DFT results

GeI2 (space group R-3m), sheet, 1 layer
functional: HSE06
ionization energy: 6.28 eV

SrBa2S3 (space group P-3m1), (10-10) face, 11.4 Å film
functional: HLE17
ionization energy: 4.48 eV

In4AlP2As3 (space group Cm), (010) surface, 6.3 Å film
functional: LDA
ionization energy: 5.31 eV

Na2KCsTe2 (space group P-3m1), (10-10) face, 13.9 Å film
functional: HSE06
ionization energy: 4.45 eV